Simulation summary

monoclinic HfO2 (P21/c), interstitial Ag, net spin 1 μB at charge +2 and 0 μB at charge +1 | DD-r²SCAN | (+/2+) thermodynamic transition level above the valence band edge 1.94 eV | (+/2+) thermodynamic transition level below the conduction band edge 4.64 eV
β-Si3N4 (P63/m), Ti on Si's site, in its lowest form at each charge | r2SCAN (remark: not checked against measurements) | (−/0) thermodynamic transition level above the valence band edge 3.20 eV | pressure dependence of the (0/-1) level above EV, d(ET − EV)/dP 16 meV/GPa | pressure coefficient of EC − ε(0/-1) -1 meV/GPa
molybdenite (molybdenum disulphide) (P63/mmc), molybdenum-site gallium | DD-RSH-CAM (remark: this method missed its lab check) | (−/0) thermodynamic transition level above the valence band edge 0.44 eV | (−/0) thermodynamic transition level below the conduction band edge 1.02 eV
a vacancy of Sb beside a vacancy of Sb in free-standing monolayer antimonene (buckled honeycomb) | rev-vdW-DF2 (remark: such values missed their lab check) | (−/0) thermodynamic transition level above the valence band edge 1.29 eV | (−/0) thermodynamic transition level below the conduction band edge -0.07 eV | charge-state transition energy E(0/-1) on the absolute vacuum scale -3.66 eV
ordered PbZr0.5Ti0.5O3 (R3m), interstitial phosphorus | HSE06 (remark: a lower state may be missing; the guest may have taken a host atom's site; the host's gap is unsure; this method missed its lab check) | (3−/3+) thermodynamic transition level above the valence band edge 2.94 eV | (3−/3+) thermodynamic transition level below the conduction band edge 0.99 eV
H-free amorphous silicon oxycarbide (9% C) with one extra Zn atom, energetically preferred site of each cell, arithmetic mean over cells | r²SCAN+rVV10 on r²SCAN geometries (remark: not checked against measurements; the glass is a bond-switching model) | (0/2+) thermodynamic transition level above the valence band edge 1.68 eV
wurtzite gallium nitride, interstitial tungsten, spin state with total moment 1 μB for defect charge +1 and 0 μB for defect charge 0 | HSE06 (remark: the same atoms are lower as another defect) | (0/+) thermodynamic transition level above the valence band edge 2.76 eV | (0/+) thermodynamic transition level below the conduction band edge 0.45 eV
N on S's site in free-standing monolayer SnS (puckered) | r²SCAN+rVV10 with spin–orbit coupling (remark: such values missed their lab check) | (0/+) thermodynamic transition level above the valence band edge 0.04 eV | (0/+) thermodynamic transition level below the conduction band edge 1.74 eV | charge-state transition energy E(+1/0) on the absolute vacuum scale -4.92 eV | (−/0) thermodynamic transition level above the valence band edge 0.54 eV | (−/0) thermodynamic transition level below the conduction band edge 1.25 eV | charge-state transition energy E(0/-1) on the absolute vacuum scale -4.43 eV
N on O's site in amorphous Ga-Zn oxide (Ga:Zn = 1:5), at an O site originally bonded to Ga at 1.80 Å, Zn at 1.89 Å, Zn at 1.98 Å | HSE06 (remark: a learned potential made the glass; not checked against measurements, and a related check on crystals missed; one site in one model) | (−/+) thermodynamic transition level above the valence band edge 1.66 eV
monoclinic zirconium dioxide (P21/c), oxygen-site sulfur, 3-coordinate O site, mean O–Zr bond length 2.09 Å, spin-only moments 0 μB (charge +2) and 1 μB (charge +1) | HISS (remark: it has rearranged away from the named sites; one charge is never the lowest (negative U); this method missed its lab check) | (+/2+) thermodynamic transition level above the valence band edge 3.33 eV | (+/2+) thermodynamic transition level below the conduction band edge 2.80 eV
diamond cubic Si (Fd-3m), Br on Si's site | r²SCAN with HSE06 band edges (remark: a charge may not be stable) | (+/2+) thermodynamic transition level above the valence band edge 0.25 eV | (+/2+) thermodynamic transition level below the conduction band edge 0.89 eV
GaAl7N8 (Cm), Mo on Al's site, an ordered alloy, on the 4b site with 4 N neighbours at a mean 1.89 Å | r²SCAN with HSE06 band edges (remark: less sure for a partly filled d or f shell; a charge may not be stable; the host's gap may be too narrow) | (2−/−) thermodynamic transition level above the valence band edge 5.13 eV | (2−/−) thermodynamic transition level below the conduction band edge 0.10 eV
interstitial O in amorphous Ga2O3, at a site where it rests at charge 0 as a peroxide ion, with O bonded to Ga at 1.93 Å, Ga at 1.96 Å, and O bonded to Ga at 2.03 Å, Ga at 2.12 Å | HSE06 (remark: a learned potential made the glass; not checked against measurements, and a related check on crystals missed; one site in one model) | (2−/0) thermodynamic transition level above the valence band edge 1.67 eV
Zr_W with an adjacent S vacancy in freestanding single-layer 2H-WS2 | rev-vdW-DF2 (remark: such values missed their lab check) | (−/0) thermodynamic transition level above the valence band edge 0.60 eV | (−/0) thermodynamic transition level below the conduction band edge 1.26 eV | charge-state transition energy E(0/-1) on the absolute vacuum scale -5.33 eV | (2−/−) thermodynamic transition level above the valence band edge 1.60 eV | (2−/−) thermodynamic transition level below the conduction band edge 0.26 eV | charge-state transition energy E(-1/-2) on the absolute vacuum scale -4.33 eV
ordered Hf0.5Zr0.5O2 (P-1), zirconium-site indium, ordered phase of the alloy | HSE06 (remark: the host's gap may be too narrow; not checked against measurements) | (+/2+) thermodynamic transition level above the valence band edge 0.59 eV | (+/2+) thermodynamic transition level below the conduction band edge 4.86 eV | (−/+) thermodynamic transition level above the valence band edge 0.92 eV | (−/+) thermodynamic transition level below the conduction band edge 4.53 eV
B-tantala, oxygen-site arsenic, Wyckoff position 8f, coordinated by 2 Ta at 1.92 Å on average | HSE06 (remark: an unsure finite-size correction; the host's gap is unsure; not checked against measurements) | (3+/5+) thermodynamic transition level above the valence band edge 2.97 eV | (3+/5+) thermodynamic transition level below the conduction band edge 1.79 eV
wurtzite AlN (P63mc), P on Al's site, in its lowest form at each charge | r2SCAN (remark: not checked against measurements) | (0/2+) thermodynamic transition level above the valence band edge 3.41 eV | pressure dependence of the (+2/0) level above EV, d(ET − EV)/dP 24 meV/GPa | pressure coefficient of EC − ε(+2/0) 18 meV/GPa
cubic gallium phosphide, complex of the gallium vacancy and interstitial hydrogen, most stable configuration of each charge state | DD-r²SCAN (remark: not checked against measurements) | (2−/−) thermodynamic transition level above the valence band edge 0.84 eV | pressure dependence of the (-1/-2) level above EV, d(ET − EV)/dP -12 meV/GPa | pressure coefficient of EC − ε(-1/-2) -5 meV/GPa
Si substitutional at the Se site of freestanding single-layer 2H-MoSe2 | dielectric-dependent range-separated hybrid r²SCAN (remark: such values missed their lab check) | (−/0) thermodynamic transition level above the valence band edge 1.33 eV | (−/0) thermodynamic transition level below the conduction band edge 1.11 eV | charge-state transition energy E(0/-1) on the absolute vacuum scale -4.66 eV
Na-atom interstitial in amorphous SiCN:H film material with hydrogen concentration of 39 at.%, energetically preferred site of each cell, arithmetic mean over cells | r²SCAN+rVV10 on r²SCAN geometries (remark: not checked against measurements; the glass is a bond-switching model; charge or spin leaves the guest in some cells) | (0/+) thermodynamic transition level above the valence band edge 2.80 eV
4H-silicon carbide (P63mc), complex of the carbon vacancy and the carbon vacancy, most stable configuration of each charge state | r2SCAN (remark: its two charges lie on unlike sites or axes; not checked against measurements) | (0/+) thermodynamic transition level above the valence band edge 1.37 eV | pressure dependence of the (+1/0) level above EV, d(ET − EV)/dP 4 meV/GPa | pressure coefficient of EC − ε(+1/0) -2 meV/GPa
low quartz (silica), oxygen-site selenium | HSE06 (remark: a charge may not be stable; the carriers may be the host's own; the host's gap may be too narrow) | (+/2+) thermodynamic transition level above the valence band edge 0.15 eV | (+/2+) thermodynamic transition level below the conduction band edge 7.67 eV | (2−/0) thermodynamic transition level above the valence band edge 7.66 eV | (2−/0) thermodynamic transition level below the conduction band edge 0.17 eV
corundum (aluminum oxide), complex of aluminum-site germanium and the oxygen vacancy, most stable configuration of each charge state | DD-r²SCAN (remark: not checked against measurements) | (0/+) thermodynamic transition level above the valence band edge 7.06 eV | pressure dependence of the (+1/0) level above EV, d(ET − EV)/dP 27 meV/GPa | pressure coefficient of EC − ε(+1/0) 23 meV/GPa
a vacancy of Se beside a vacancy of Se across the layer in free-standing monolayer 2H-WSe2 | HSE06 (remark: such values missed their lab check) | (−/0) thermodynamic transition level above the valence band edge 1.64 eV | (−/0) thermodynamic transition level below the conduction band edge 0.44 eV | charge-state transition energy E(0/-1) on the absolute vacuum scale -3.84 eV | (2−/−) thermodynamic transition level above the valence band edge 2.48 eV | (2−/−) thermodynamic transition level below the conduction band edge -0.41 eV | charge-state transition energy E(-1/-2) on the absolute vacuum scale -2.99 eV
zincblende zinc selenide (F-43m), interstitial hydrogen, most stable configuration of each charge state | DD-r²SCAN (remark: not checked against measurements) | (−/+) thermodynamic transition level above the valence band edge 1.84 eV | pressure dependence of the (+1/-1) level above EV, d(ET − EV)/dP -35 meV/GPa | pressure coefficient of EC − ε(+1/-1) 105 meV/GPa
Co on N's site in free-standing monolayer h-BN | r²SCAN+rVV10 (remark: such values missed their lab check) | (0/+) thermodynamic transition level above the valence band edge 0.50 eV | charge-state transition energy E(+1/0) on the absolute vacuum scale -5.54 eV | (−/0) thermodynamic transition level above the valence band edge 4.26 eV | charge-state transition energy E(0/-1) on the absolute vacuum scale -1.79 eV
HfSiO4 (I41/amd), interstitial Cl | DD-RSH-CAM (remark: a lower state may be missing; an unsure finite-size correction; the carriers may be the host's own; a charge may not be stable; this method missed its lab check) | (4+/5+) thermodynamic transition level above the valence band edge 0.98 eV | (4+/5+) thermodynamic transition level below the conduction band edge 7.88 eV
Hf on Mo's site beside a vacancy of Te in free-standing monolayer 2H-MoTe2 | r²SCAN+rVV10 with spin–orbit coupling (remark: such values missed their lab check) | (0/+) thermodynamic transition level above the valence band edge 0.00 eV | (0/+) thermodynamic transition level below the conduction band edge 1.03 eV | charge-state transition energy E(+1/0) on the absolute vacuum scale -4.94 eV | (−/0) thermodynamic transition level above the valence band edge 0.33 eV | (−/0) thermodynamic transition level below the conduction band edge 0.70 eV | charge-state transition energy E(0/-1) on the absolute vacuum scale -4.61 eV
an adatom of N on the S face on free-standing monolayer MoSSe (Janus 2H) | rev-vdW-DF2 (remark: the same atoms are lower as another defect; such values missed their lab check) | (0/+) thermodynamic transition level above the valence band edge 0.50 eV | (0/+) thermodynamic transition level below the conduction band edge 1.12 eV | charge-state transition energy E(+1/0) on the absolute vacuum scale -5.37 eV | (−/0) thermodynamic transition level above the valence band edge 1.31 eV | (−/0) thermodynamic transition level below the conduction band edge 0.30 eV | charge-state transition energy E(0/-1) on the absolute vacuum scale -4.55 eV
zincblende aluminum phosphide (F-43m), phosphorus-site sulfur | HSE06 + a hydrogenic model with r²SCAN's band mass (remark: this method missed its lab check) | (0/+) thermodynamic transition level above the valence band edge 2.23 eV | (0/+) thermodynamic transition level below the conduction band edge 0.05 eV
bixbyite In2O3 (Ia-3), interstitial As | DD-RSH-CAM (remark: a lower state may be missing; an unsure finite-size correction; the host's gap may be too wide; this method missed its lab check) | (3+/5+) thermodynamic transition level above the valence band edge 1.89 eV | (3+/5+) thermodynamic transition level below the conduction band edge 1.79 eV
FeSi-type ruthenium monosilicide, silicon-site chlorine | DD-RSH-CAM (remark: an unsure finite-size correction; a level near a band edge may be too shallow; spin-orbit coupling matters here, and is left out; a less sure level; this method missed its lab check) | (0/+) thermodynamic transition level above the valence band edge 0.28 eV | (0/+) thermodynamic transition level below the conduction band edge 0.19 eV